DFT results

rev-vdW-DF2 gives SiH3CH3 on the mixed silicon/titanium-terminated Ti5Si3 (0001) surface (remark: the program warned about an electronic state) a ΔE_ZPE upon adsorption of 0 eV, a Δφ on adsorption at 1.44 nm² per adsorbate of -0.02 eV and a largest harmonic frequency of the adsorbed species of 3024 cm^-1. DFT-HSE06 gives S on O's site in InGaZnO4 (space group P2/m) (with its cations ordered, on the O site with 3 In + 1 Zn neighbours at a mean 2.12 Å, net spin 0 μB at charge +4 and 1 μB at charge +3) (remark: it has rearranged away from the named sites; one charge is never the lowest (negative U); an unsure charge correction) a (3+/4+) transition level above the valence band of 2.08 eV and a (3+/4+) transition level below the conduction band of 0.94 eV.